DFT results

amorphous phase of InGaZnO₄ (270 K/ps quench), O atom (bonded to 4 In; 3.27 Å from the defect) at an O vacancy (charge 0; the missing O was bonded to 2 In and 2 Zn; nearest metals In at 1.4 Å, Zn at 2.0 Å, Zn at 2.0 Å, Zn at 3.3 Å and Ga at 3.3 Å); r2SCAN (remark: such values missed their lab check; a learned potential made the glass; the structure isn't a minimum in HSE06; includes a lasting rearrangement of the glass); ¹⁷O quadrupolar coupling constant C_Q 1.49 MHz; EFG asymmetry parameter η 0.51